{"formula": "Hf4Zr2N5", "sg": "C2/m", "xc": "r2SCAN", "total magnetic moment per atom [μ_B/atom]": 0.00}
{"formula": "Ni3MnGe2", "sg": "No. 194", "xc": "r2SCAN", "incompressibility [GPa]": 150}